Simulation summary

The etch step (*O)2SiF2 + HF(g) + MeOH(g) → (*O)SiF3 + *OH + CH3OH(g) (HF breaking the Si-O back bond, with MeOH as the proton's relay; once the site has reacted with 1 HF) on OH-terminated amorphous SiO2 (4.1 OH nm⁻²) (at the Si that starts bonded to F at 1.57, F at 1.58, O at 1.60 and O at 1.61 Å, whose 1.61 Å bond breaks, 1.45 nm² cell) was studied in r²SCAN+rVV10 (remark: not checked against measurements; one patch of a glass that a learned potential made; one site of one small amorphous model; the surface is metastable, as it has a lower form), where its ΔE_ads of the co-adsorbed reactant pair (negative if favorable) equals -1.63 eV, its E_rxn (non-interacting products minus non-interacting reactants) equals -0.66 eV, its ΔE (separated reactants → adsorbed products) equals -1.31 eV and its E_des of the gaseous product equals 0.65 eV.
Within ωB97M-V//r²SCAN+rVV10 with a CCSD(T) cluster correction, the etch step (*Si)3SiH + HF(g) + H2O(g) → (*Si)3SiF + H2(g) + H2O(g) (HF replacing H, with H2O as the proton's relay) on Si(111), with one H on each top Si atom (1.15 nm² cell) (remark: not checked against measurements) is found to have a pre-reaction coadsorption energy of both molecules, negative when bound of -0.59 eV, an energy of the separated products relative to the separated reactants of -0.91 eV, a ΔE_rxn (separated reactants → adsorbed products, before desorption) of -1.18 eV and a co-desorption energy of the two gaseous products of 0.27 eV.